Formula  Symmetry  Case  Functional  CBM depth below vacuum [eV]
AgBO$_{2}$(010) surface  Cc  top layer Ag, then O, from the bulk band edges  HSE06  2.80